Computed values

Mo thermal ALD process Mo(PF3)6/O2/H2 on Mo(110), doses: 10 Pa for 2 s then 100 Pa for 10 s then 100 Pa for 10 s, with 5 s purges; a mean-field microkinetic model on RPBE//rev-vdW-DF2 (worse than guessing on published processes) (remark: this model missed its lab check; saturation is unsure, as dense layers rebuild the surface; no growth of Mo; that may be false, as this functional puts deposition too far uphill); net Mo gain per ALD cycle at a substrate temperature of 400 °C 0.00 atoms/nm²
three-pulse thermal ALD process for MoSi2 with MoO2Br2 first, SiH4 second and H2 third on Si-terminated tetragonal MoSi2(112), doses: 10 Pa for 2 s then 100 Pa for 10 s then 100 Pa for 10 s, with 5 s purges; a mean-field microkinetic model on rev-vdW-DF2 (worse than guessing on published processes) (remark: this model missed its lab check; some by-products' volatility is assumed; saturation is unsure, as dense layers rebuild the surface; no growth of MoSi2, with solid SiO2 favoured; that may be false, as this functional puts deposition too far uphill); net Mo gain per ALD cycle at a substrate temperature of 400 °C 0.00 atoms/nm²; net Si gain per ALD cycle at a substrate temperature of 400 °C 0.00 atoms/nm²
thermal ALD of Mo3Si on Si-terminated Mo3Si(110) from MoO2Cl2, then SiHCl3, then H2, doses: 10 Pa for 2 s then 100 Pa for 10 s then 100 Pa for 10 s, with 5 s purges; a mean-field microkinetic model on rev-vdW-DF2 (worse than guessing on published processes) (remark: this model missed its lab check; some by-products' volatility is assumed; saturation is unsure, as dense layers rebuild the surface; self-limited growth, off the film's composition, with solid SiO2 favoured; the amount may depend on the film's assumed reach); net Mo gain per ALD cycle at a substrate temperature of 400 °C 5.3 atoms/nm²; net Si gain per ALD cycle at a substrate temperature of 400 °C 10 atoms/nm²